Calculated properties

r2SCAN predicts that the (110) surface of Hf2Zr2NbN5 [I4mm] (6.7 Å film) has a surface formation energy of 1.58 J m⁻².